First-principles data

A (110) slab of Rh1 Zn1 (about 10 Å thick, with Au for the outermost Rh) was studied in DFT (PBEsol) (remark: doubtful), where its D(E) averaged from about 0.2 eV below to about 0.2 eV above EF equals 0.432 states/eV per atom.

Ba2 Cr2 Cu2 S1 Te5 in Pm was studied in SevenNet-0 (machine-learned potential), where its formation energy equals -0.8 eV atom⁻¹.

Nb2 Ni1 Si2 in C2/m was studied in DFT-LDA, where its D(E) averaged from about 0.4 eV below to about 0.4 eV above EF equals 0.355 states/eV per atom.

Within r2SCAN meta-GGA, the point defect Hg_{Li} in C2 Li1 Lu1 O6 in R-3 (1 in 4) is found to have a total spin magnetic moment of the cell of 1 μ_B and a highest spin magnetic moment among all atomic sites of 0.351 μ_B.

The (010) surface of ScIn2GaN4 in C2/m (6.4 Å film) was studied in AM05, where its EA equals 4.1 eV.

The (101) surface of U2Cu4As5 in I4/mmm (3.9 Å film) was studied in r2SCAN meta-GGA, where its magnetic moment equals 0.3 μB per atom.

a CrB-type yttrium monosilicide(001) slab (11.4 Å film) was studied in DFT-LDA, where its D(E) averaged from about 0.2 eV below to about 0.2 eV above EF equals 0.578 states/eV per atom.

The point defect N_{S} (site 2 of 3) in Ce1 K1 S4 Si1 in P2₁/m (6.25% N) was studied in DFT (PBEsol), where its total spin magnetic moment of the cell equals 3 μ_B and its highest spin magnetic moment among all atomic sites equals 0.843 μ_B.

a Cd2 Mg1 S3(100) slab in Cmc2₁ (6.1 Å film) was studied in WC, where its EA equals 3.5 eV.

The neutral point defect Ga_{Te} (site 3 of 3) in Ga1 Sb1 Te3 in P-1 (30-atom cell, from the pure elements) was studied in rVV10, where its formation energy equals 0.5 eV.

The point defect Na_{Cd} in chalcopyrite cadmium tin diphosphide (1 in 10) was studied in r2SCAN meta-GGA, where its theoretical largest spacing between adjacent energy levels near the Fermi level equals 0.856 eV and its theoretical HOMO-LUMO energy gap ΔEHL equals 0.000 eV. In experiments on undoped CdSnP2 (chalcopyrite, I-42d), the band gap is 1.17 eV.

Within MACE-MPA-0 (machine-learned potential), Co1 H6 Rb3 in Fm-3m is found to have a shear modulus (VRH average) of 12.64 GPa, an isotropic Young's modulus in the Voigt–Reuss–Hill (VRH) scheme of 32.51 GPa, a single-crystal elastic constant C11 of 43.39 GPa, a single-crystal elastic constant C12 of 16.26 GPa, a single-crystal elastic constant C44 of 12.06 GPa and a Poisson's ratio (Hill) of 0.286.

Within HSE06 hybrid DFT, a Hg1 S3 Te2 Zn4(010) slab in Cm (8.1 Å film) is found to have an EA of 3.5 eV.

a Cu2 Pr1 Si2(100) slab in I4/mmm (4.0 Å film) was studied in DFT (PBEsol), where its magnetic moment equals 0.4 μB per atom.

The (100) surface of BaHgAsF in P4/nmm (6.7 Å film) was studied in PBEsol+D3(BJ), where its surface energy σ equals 1.1 J/m^2.

WNi3Ga2 in P4/mmm was studied in MACE-MPA-0 (machine-learned potential), where its atomic volume equals 13 Å3/atom.

Within WC, a Br1 Cs2 N3(100) slab in P4/mbm (12.5 Å film) is found to have an ionization energy of 5.0 eV.

Within HSE06 hybrid DFT, silver lanthanum double tungstate in I-4 is found to have an atomic volume of 14 Å3/atom.

Bi4 S1 Se1 Te4 in P2/m was studied in rev-vdW-DF2, where its bulk modulus B equals 32 GPa.

Within HSE06+D3(BJ), Cd2 O6 Sn3 Zn1 in Cm is found to have a theoretical largest spacing between adjacent energy levels near the Fermi level of 0.746 eV and a theoretical HOMO-LUMO energy gap ΔEHL of 0.453 eV.

InAlSe2 in P-1 was studied in DFT (PBEsol), where its cell length a equals 6.141 angstrom, its b-axis lattice constant equals 6.292 angstrom, its c-axis lattice parameter equals 6.855 angstrom, its mass density equals 4.814 g/cm³, its average nearest-neighbor distance ⟨dNN⟩ equals 2.563 angstrom and its separation of the closest pair of atoms equals 2.404 angstrom.

a Ge2 Sc1 Y2(100) slab in P4/mbm (7.3 Å film) was studied in DFT (PBEsol), where its surface energy σ equals 1.6 J/m^2.

Within DFT (PBEsol), the point defect Na_{Pt} in L12 TiPt₃ (1 in 24) is found to have a D(E) averaged from about 0.4 eV below to about 0.4 eV above EF of 0.818 states/eV per atom.

Within DFT (PBEsol), Ca2 La1 O6 Ru1 in R-3 is found to have a highest spin magnetic moment among all atomic sites of 1.961 μ_B and an optical transition energy (median) of 5.441 eV.

Within WC, Al3 Cu2 Ru1 in P4/mmm (remark: doubtful) is found to have a D(E) averaged from about 0.4 eV below to about 0.4 eV above EF of 0.234 states/eV per atom.

Within HSE06 hybrid DFT, a neptunia(110) slab in Fm-3m (7.5 Å film) is found to have a highest spin magnetic moment among all atomic sites of 3.012 μ_B.

Within r2SCAN meta-GGA, the point defect Si_{Al} (site 4 of 4) in Al7 As5 N2 in Cm (1 in 14) is found to have a substitutional energy of 1.3 eV.

Within r2SCAN meta-GGA, the neutral point defect V_{Au} in Al6 Au1 Ge4 La2 in R-3m (52-atom cell) is found to have a mean outward displacement of first-shell atoms from the defect site of -0.134 angstrom and a largest atomic shift in the host crystal of 0.228 angstrom.

The neutral point defect V_{Ga} in Ga2 S1 Se2 in Imm2 (45-atom cell) was studied in HSE06 hybrid DFT, where its mean outward displacement of first-shell atoms from the defect site equals -0.298 angstrom and its largest atomic shift in the host crystal equals 1.566 angstrom.

a Co1 Ge1 Hf1(100) slab in Pnma (16.0 Å film) was studied in HSE06 hybrid DFT (remark: doubtful: it includes the strain energy of another functional's geometry), where its surface energy σ equals 2.3 J/m^2.

Within HISS+SOC, the (010) surface of Cs2BaCd2Se4 in C2/m (8.9 Å film) is found to have an EA of 2.5 eV.

Within r2SCAN meta-GGA, the (110) surface of Ni2Zr2Ge3 in Cmcm (7.6 Å film) is found to have an average nearest-neighbor distance ⟨dNN⟩ of 2.438 angstrom, a distance between the top and bottom atomic planes of the slab of 6.432 angstrom and a separation of the closest pair of atoms of 2.296 angstrom.